Simulation summary

amorphous InGaZnO4 (cooled at 270 K/ps), Ga atom (bonded to 4 O; 3.53 Å from the defect) at an O vacancy (charge +2; the missing O was bonded to 2 In, 1 Ga and 1 Zn; nearest metals In at 2.3 Å, Zn at 2.5 Å, In at 3.0 Å, Ga at 3.3 Å and Ga at 3.4 Å)
functional: LAK on r²SCAN geometries
remark: such values missed their lab check; a learned potential made the glass; includes a lasting rearrangement of the glass
quadrupole coupling C_Q of ⁷¹Ga: 13.8 MHz